r²SCAN run on layered hexagonal (held flat) AlN with Dy on 4.17% of the cation sites, stress-free, one quasi-random Al46Dy2N48 cell (remark: not checked against measurements) finished: unit-cell parameter a = 3.322 Å, c-axis lattice parameter = 4.201 Å
HSE06+D3(BJ)//r2SCAN+rVV10 run on Rh2 cluster adsorbed on the clean (-111) surface of monoclinic HfO2, lowest-energy structure found, unreacted with the surface (remark: the same calculation in r2SCAN+rVV10 missed its lab check) finished: mean adsorption energy per atom relative to free atoms (positive = exothermic) = 2.95 eV